First-principles data

r²SCAN run on zinc gallate (ZnGa₂O₄) (space group Imma), neutral Zn vacancy, 28 atoms/cell (remark: doubtful) finished: total magnetic moment per cell = 2 Bohr magnetons
HSE06 run on CaYSn2 (space group P4/mmm) finished: density of states within about 0.4 eV of the Fermi energy = 0.489 states/eV per atom
HISS run on Ba₄SbTe₂Br (space group I4/mmm) finished: theoretical direct band gap = 1.382 eV, hole effective mass mh* harmonically averaged over directions = 0.423 m_e
PBEsol run on MgScHfFe(110) (space group P4mm), film 8.6 angstroms in thickness finished: surface energy σ = 1.4 J m-2
PET-OMAD-S (machine-learned potential) run on In₂AsSb(010) (space group C2/m), film 10.1 angstroms in thickness finished: surface energy σ = 0.5 J m-2
r²SCAN run on Ga₃AlSb₄ (space group C222₁), Pb on the Al site, site fraction 1/4 finished: length of lattice vector a = 12.39 Å, b = 12.39 Å, c-axis lattice parameter = 6.198 Å, ⟨d⟩ from the doped site to its 4 NNs = 2.928 Å, volume change per atom = 2.605 %
LDA run on InAl₃As₂Sb₂ (space group P4̄m2), neutral As vacancy, 32-site supercell, all Δμ = 0 relative to the elemental phases (remark: doubtful: it includes the strain energy of another functional's geometry) finished: defect formation energy = 3.3 eV
HSE06 run on MgRu2Sn2 (space group P4/mbm), (100) surface, 3.7 Å film finished: work function = 4.5 eV
r²SCAN+D4 run on Na₅Cl₄Br(110) (space group C2/m), film 3.8 angstroms in thickness finished: ionization energy = 6.8 eV
HSE06 run on Ta3W5 (space group Im-3m) finished: bulk modulus K = 284 GPa
LDA run on NbVO5 (space group P-1) (remark: doubtful: it includes the strain energy of another functional's geometry) finished: enthalpy of mixing ΔH_mix from the C2/m end members Nb₂O₅ and V₂O₅ = 17.35 meV/atom
r²SCAN+SOC run on La₄Sc(110) (space group I4/mmm), film 5.1 angstroms in thickness finished: surface energy σ = 0.8 J m-2